Simulation summary

* α-tin [Fd-3m, #227]: PBE0 bulk modulus 45 GPa [expt.: bulk modulus 42.6 GPa (α (diamond cubic))]
* terbium orthoferrite [Pnma, #62]: r²SCAN+D4 (remark: 4f moments left out) spin moment of Fe 3.79 μB [expt.: ordered moment 4.8 μB (orthorhombic perovskite, for Fe, neutron diffraction)]